Computed values

In4Ga4As4BiSb3 (#160) / r2SCAN+D3(BJ)-ATM / mixing energy relative to InGaAsBi and InGaAsSb in the R3m structure 1.909 meV per atom